Simulation summary

formula & symmetry & case & method & remark & result \\
\hline
O$_{6}$Pb$_{2}$TiZr & #160 & Zr-site Au & DD-RSH-CAM & this charge state isn't settled & distance from the Au atom to its nearest neighbour, O (charge -1) 1.96 Å; displacement of the Au atom from the lattice site (charge -1) 0.24 Å; distance from the Au atom to its nearest neighbour, O (charge -2) 1.95 Å; displacement of the Au atom from the lattice site (charge -2) 1.08 Å; distance from the Au atom to its nearest neighbour, O (charge -3) 1.95 Å; displacement of the Au atom from the lattice site (charge -3) 1.18 Å \\
ferroelectric LiNbO$_{3}$ & - & Nb-site Au & r2SCAN meta-GGA & - & distance from the Au atom to its nearest neighbour, O (charge -2) 1.99 Å; displacement of the Au atom from the lattice site (charge -2) 0.13 Å; distance from the Au atom to its nearest neighbour, O (charge -3) 2.10 Å; displacement of the Au atom from the lattice site (charge -3) 0.06 Å; distance from the Au atom to its nearest neighbour, O (charge -4) 2.01 Å; displacement of the Au atom from the lattice site (charge -4) 0.89 Å \\
ordered Hf$_{0.5}$Zr$_{0.5}$O$_{2}$ & #4 & Hf-site Au, an ordered alloy & r2SCAN meta-GGA & - & distance from the Au atom to its nearest neighbour, O (charge -2) 2.08 Å; displacement of the Au atom from the lattice site (charge -2) 0.28 Å; distance from the Au atom to its nearest neighbour, O (charge -3) 1.99 Å; displacement of the Au atom from the lattice site (charge -3) 1.10 Å \\
alpha-quartz GeO$_{2}$ & #152 & Ge-site Au & r2SCAN meta-GGA & this charge state isn't settled & distance from the Au atom to its nearest neighbour, O (charge +2) 1.90 Å; displacement of the Au atom from the lattice site (charge +2) 1.05 Å; distance from the Au atom to its nearest neighbour, O (charge +1) 1.97 Å; displacement of the Au atom from the lattice site (charge +1) 1.43 Å \\
cubic Sc2O3 & Ia-3 & Au on Sc's site, on the 24d site with 6 O neighbours at a mean 2.12 Å & DD-RSH-CAM & - & distance from the Au atom to its nearest neighbour, O (charge +2) 2.00 Å; displacement of the Au atom from the lattice site (charge +2) 0.07 Å; distance from the Au atom to its nearest neighbour, O (charge +1) 1.97 Å; displacement of the Au atom from the lattice site (charge +1) 0.08 Å; distance from the Au atom to its nearest neighbour, O (charge 0) 1.96 Å; displacement of the Au atom from the lattice site (charge 0) 0.21 Å \\